CuPdS2 (P42/mmc, #131) by r2SCAN => ρ 5.37 g/cm^3, energy relative to competing phases 31 meV/atom, cohesive energy (E_coh) 3.82 eV atom⁻¹, DOS at EF 0.52 per eV per atom
(201) Fe5Ir7 surface (Cmmm, #65) by r2SCAN => surface energy 2.2 J/m²
CaAg2Se2 (P-3m1, #164) by r2SCAN => net magnetization 0.0 μ_B/atom
Fe2Ge3O8 (C2/m) by r2SCAN+U => net magnetization 0.0 μ_B/atom
lithium perchlorate (Pnma, #62) by r2SCAN => bulk modulus B0 30 GPa
Na6Ag7 (R-3m, #166) by r2SCAN => average volume per atom 22 Å³ per atom
(102) defect chalcopyrite cadmium gallium telluride surface by r2SCAN+rVV10 => surface energy 0.5 J/m²
LiFe2F6 (P42nm) by r2SCAN+U => bulk modulus B0 80 GPa
(0001) beta-disodium disulfide surface by r2SCAN+rVV10 => surface energy 0.5 J/m²
HfSnF6 (Fm-3m, #225) by r2SCAN => average volume per atom 21 Å³ per atom
MnFe2Co3 (P-3m1) by r2SCAN => bulk modulus B0 206 GPa
BaSiTeO6 (P312, #149) by AFQMC on cohesion (with the RPA's size correction) => cohesive energy from auxiliary-field quantum Monte Carlo 5.15 eV atom⁻¹, fraction of the cohesive energy due to electron correlation 44 %
BaPd2Sn (Pmmn, #59) by r2SCAN+rVV10 => E_form -0.8 eV atom⁻¹
La3Mn2S6Cl (P21, #4) by r2SCAN => shear modulus 26 GPa, elastic modulus (E) 64 GPa
Ti8CN7 (Fm-3m, #225) by r2SCAN => net magnetization 0.0 μ_B/atom
pyrite-type cobalt phosphosulphide by r2SCAN+rVV10 => net magnetization 0.0 μ_B/atom
NiInO3 (Pnma, #62) by HSE06 => calculated minimum direct band gap 2.11 eV, ρ 7.33 g/cm^3, energy relative to competing phases 144 meV/atom
Ti4N (Cmmm, #65) by r2SCAN+DMFT at 600 K with a fixed double counting => DMFT magnetic-ion character of the band-edge states (lesser of the two edge values, 0 if there is no gap or a broad band defines it) 0.00 %
MoFeSi (Pnma, #62) by r2SCAN => ρ 7.63 g/cm^3, energy relative to competing phases 31 meV/atom, cohesive energy (E_coh) 5.29 eV atom⁻¹, DOS at EF 0.52 per eV per atom
CrS (P63/mmc), (10-10) surface by r2SCAN => surface energy 0.6 J/m²
FeCo3Al2 (P-3m1, #164) by r2SCAN => shear modulus 117 GPa, elastic modulus (E) 292 GPa
Li5Hf3Se8 (P4332, #212) by r2SCAN+rVV10 => shear modulus 34.1 GPa, elastic modulus (E) 84 GPa
Li5Fe7O12 (C2, #5) by r2SCAN+U => maximum local moment m_max 3.96 Bohr magnetons, saturation magnetisation μ_0M_s 0.69 T, energetic preference for ferromagnetism over the lowest-lying alternative ordering -61 meV per magnetic atom
K4P2O6·4H2O (P21/c) by r2SCAN+rVV10 => ρ 2.09 g/cm^3, energy relative to competing phases 57 meV/atom, cohesive energy (E_coh) 4.13 eV atom⁻¹